Computed values

Within r2SCAN meta-GGA, PbLaBiO4 (I4mm, no. 107) is found to have a volume of 18.3 Å³/atom.

CsYS2 (R-3m, no. 166) was studied in r2SCAN meta-GGA, where its volume equals 29.2 Å³/atom.

Within r2SCAN+rVV10, Ba10N5Br4Cl (R-3m) is found to have a volume of 28.5 Å³/atom.

LiMgGe (F-43m) was studied in DFT (PBEsol), where its volume equals 20.4 Å³/atom.

NaAlBr4 (I-42m) was studied in r2SCAN+rVV10, where its volume equals 31.9 Å³/atom.

Within HSE06 hybrid DFT, CsCdP (P6_3/mmc, no. 194) is found to have a volume of 32.9 Å³/atom.

MgIrBi (F-43m, no. 216) was studied in r2SCAN meta-GGA, where its volume equals 21.8 Å³/atom.

Within HSE06 hybrid DFT, BaCuSeF (P4/nmm) is found to have a volume of 20.7 Å³/atom.

Ba2OI2 (Ibam, no. 72) was studied in r2SCAN+rVV10, where its volume equals 35.4 Å³/atom.

Within r2SCAN+rVV10, LaCoSiH (P4/nmm, no. 129) is found to have a volume of 15.7 Å³/atom.

Within DFT (PBE), Ca6Tl5F2 (I4/mmm) is found to have a volume of 26.2 Å³/atom.

Rb2BaHg2F4 (C2/m, no. 12) was studied in r2SCAN+rVV10, where its volume equals 25.6 Å³/atom.

AuIr2S4 (P2/m, no. 10) was studied in r2SCAN meta-GGA, where its volume equals 21.6 Å³/atom.

ScAlF6 (P312, no. 149) was studied in r2SCAN meta-GGA, where its volume equals 11.5 Å³/atom.

Within r2SCAN meta-GGA, BaZnGaPb2 (I4mm, no. 107) is found to have a volume of 28.1 Å³/atom.

ScRh3B2 (P-62m) was studied in DFT (PBEsol), where its volume equals 12.4 Å³/atom.

BaPd2Al2 (I4/mmm, no. 139) was studied in r2SCAN meta-GGA, where its volume equals 22.6 Å³/atom.

MoReB2 (Amm2) was studied in r2SCAN meta-GGA, where its volume equals 10.1 Å³/atom.

TlTaSe2 (P6_3/mmc, no. 194) was studied in DFT (PBEsol), where its volume equals 24.0 Å³/atom.

Within r2SCAN+rVV10, Zn3SiAs2Te2 (C2) is found to have a volume of 24.6 Å³/atom.

Within r2SCAN+rVV10, TaO2(ClO2) (P1, no. 1) is found to have a volume of 14.6 Å³/atom.

ordered Cs0.6Na0.4H (I4/mmm, no. 139) was studied in r2SCAN+rVV10, where its volume equals 23.8 Å³/atom.

Within r2SCAN meta-GGA, Ga2GeS5 (Imm2, no. 44) is found to have a volume of 22.5 Å³/atom.

Within r2SCAN meta-GGA, NaLiPd (Pnma, no. 62) is found to have a volume of 18.4 Å³/atom.